| formula | space group | system | functional | result |
|---|---|---|---|---|
| tetragonal Ti3Au2Ga | P4/mmm | - | PET-OMAD-S (machine-learned potential) | formation energy -0.46 eV per atom |
| ZnPbSn2P3Sb | P1 | -0.5% biaxial strain in the (100) plane | DFT (r2SCAN) | atomic volume 27.4 Å³/atom |